At the LDA+U level, Zn_Mn in YMn₃Al₄O₁₂ (Im3̄, #204) (1 of 6 replaced) (remark: not the ground state; doubtful) shows a total spin moment per cell of 19 μ_B. At the r2SCAN+D3(BJ) level, HfZrTiS₄Se₂ (Cm, #8) (remark: doubtful) shows an electron effective mass m* of 0.76 mₑ.